Crystal & System & Theory & Remark & Result \\
\hline
gas-phase reaction Ir(allyl)(CO)3 → Ir(allyl)(CO)2 + CO & - & r2SCAN-D4//PBE0-D3(BJ) & not checked against measurements & bond-breaking enthalpy at 298 K 93.0 kJ/mol \\
gas-phase reaction SbCl → Sb + Cl & - & r2SCAN-D4//PBE0-D3(BJ) & - & bond-breaking enthalpy at 298 K 314.3 kJ/mol \\
gas-phase reaction NbOBr3 → NbOBr2 + Br & - & ωB97M-V//PBE0-D3(BJ) & not checked against measurements & bond-breaking enthalpy at 298 K 350.3 kJ/mol; Gibbs free energy change of the reaction at 298 K and 1 bar 305 kJ/mol; Gibbs free energy change of the reaction at 500 K and 1 bar 275 kJ/mol; Gibbs free energy change of the reaction at 700 K and 1 bar 244 kJ/mol \\
the gas-phase reaction InPhCl2 → InCl2 + Ph & - & PBE0-D3(BJ) & not checked against measurements & bond-breaking enthalpy at 298 K 288.9 kJ/mol; ΔS of reaction at T = 298 K and p = 1 bar 182 J/(mol K) \\
the gas-phase reaction Si(CF3)(NMe2)3 → Si(NMe2)3 + CF3 & - & CCSD(T)//PBE0-D3(BJ) & - & bond-breaking enthalpy at 298 K 392.0 kJ/mol \\
gas-phase reaction SnEtCl3 → SnEtCl2 + Cl & - & ωB97M(2)//PBE0-D3(BJ) & - & bond-breaking enthalpy at 298 K 369.6 kJ/mol \\
gas-phase reaction Ga(CF3)Cl2 → Ga(CF3)Cl + Cl & - & CCSD(T)//PBE0-D3(BJ) & not checked against measurements & bond-breaking enthalpy at 298 K 412.2 kJ/mol \\
gas-phase reaction AlH(NMe2)2 → AlH(NMe2) + NMe2 & - & PBE0-D3(BJ) & not checked against measurements & bond-breaking enthalpy at 298 K 360.0 kJ/mol; ΔS of reaction at T = 298 K and p = 1 bar 189 J/(mol K) \\
gas-phase reaction ZnClI → ZnI + Cl & - & CCSD(T)//PBE0-D3(BJ) & - & bond-breaking enthalpy at 298 K 425.1 kJ/mol \\
gas-phase reaction SiF4 → SiF3 + F & - & ωB97M-V//PBE0-D3(BJ) & - & bond-breaking enthalpy at 298 K 681.2 kJ/mol; Gibbs free energy change of the reaction at 298 K and 1 bar 634 kJ/mol; Gibbs free energy change of the reaction at 500 K and 1 bar 602 kJ/mol; Gibbs free energy change of the reaction at 700 K and 1 bar 570 kJ/mol \\
gas-phase reaction Se(OH) → Se + OH & - & ωB97M(2)//PBE0-D3(BJ) & not checked against measurements & bond-breaking enthalpy at 298 K 279.2 kJ/mol \\
gas-phase reaction In(hfac)3 → In(hfac)2 + hfac & hfac: hexafluoroacetylacetonato & ωB97M(2)//PBE0-D3(BJ) & not checked against measurements & bond-breaking enthalpy at 298 K 393.7 kJ/mol \\